Simulation summary

| compound | symmetry | system | method | net magnetic moment [μB/atom] |
|---|---|---|---|---|
| rhombohedral cobalt chromium gallium oxide Co₂CrGaO₆ | R3 | - | DFT (LDA) | 0.30 |
| cubic ZrFeCo₄ intermetallic | F4̄3m | - | DFT-PBEsol | 1.24 |
| CoPtPd2 | I-4m2 | on the lattice of CoPtNi2 | DFT-PBEsol | 0.63 |
| cubic rubidium rhenium fluoride RbReF₆ | Fm3̄m | - | DFT-PBEsol | 0.25 |
| GdCdAsO | P4/nmm | -2.4% biaxial strain in the (001) plane, other dimensions held | DFT-HSE06 | 1.75 |
| hexagonal U₂NiCdSn₂ intermetallic | P6̄m2 | - | DFT-PBEsol | 0.77 |
| rhombohedral magnesium lanthanum cobalt oxide MgLa₂CoO₆ | R3̄ | +0.8% [0001] uniaxial strain | PBEsol+SOC | 0.10 |
| orthorhombic V₂Cu₃Ni₃ intermetallic | Pmmm | uniaxial [010] strain of +3.6%, laterally clamped | DFT-PBEsol | 0.63 |
| UAl2 | Fd-3m | +2.4% uniaxial strain along [001] | WC | 0.80 |
| orthorhombic MnFeCo₂Pt₄ intermetallic | Pmm2 | - | DFT-r2SCAN | 1.51 |
| L21 GdAg₂In | - | +2.25% shear, axes [110] and [001] | DFT-r2SCAN | 1.80 |
| NiVO4 | Imma | +2.4% biaxial strain in the (001) plane | GAM | 0.25 |